| Crystal | Space group | Functional | Relative energy vs. the P212121 polymorph [meV atom⁻¹] |
|---|---|---|---|
| alpha-uranium(VI) oxide | #164 | r2SCAN | 48.38 |